Calculated properties

K2Ga4O7 [C2221] by r2SCAN, on the structure from PBE0 -> high-frequency dielectric constant calculated with r2SCAN 3.00
ScSbTe3 [R3m] by r2SCAN, on the structure from r2SCAN+rVV10 -> high-frequency dielectric constant calculated with r2SCAN 17.97
ScInTe3 [C2/m] by r2SCAN, on the structure from HSEsol -> high-frequency dielectric constant calculated with r2SCAN 10.90
Mg4TeSe2S [Pmn21] by r2SCAN, on the structure from r2SCANh -> high-frequency dielectric constant calculated with r2SCAN 4.37
Sr4Cu2O7 [P21/c] by r2SCAN, on the structure from HSE06 -> high-frequency dielectric constant calculated with r2SCAN 5.92
wurtz-stannite Li2CdGeS4 by r2SCAN, on the structure from r2SCAN -> high-frequency dielectric constant calculated with r2SCAN 4.54
SnSb4O12 [Pbcn] by r2SCAN, on the structure from r2SCAN -> high-frequency dielectric constant calculated with r2SCAN 3.37
MgBeSn2As4 [I-4] by r2SCAN, on the structure from B3LYP -> high-frequency dielectric constant calculated with r2SCAN 11.49
BaCaTi2O6 [Amm2] by r2SCAN, on the structure from HSE06 -> high-frequency dielectric constant calculated with r2SCAN 4.70
MgTi2O2(PO4)2 [P21/c] by r2SCAN, on the structure from r2SCAN0 -> high-frequency dielectric constant calculated with r2SCAN 3.56
CsEr2Cu3Se5 [Cmcm] by r2SCAN, on the structure from HSEsol -> high-frequency dielectric constant calculated with r2SCAN 7.89
HgP2 [P-3m1] by r2SCAN, on the structure from r2SCAN+D4 -> high-frequency dielectric constant calculated with r2SCAN 18.02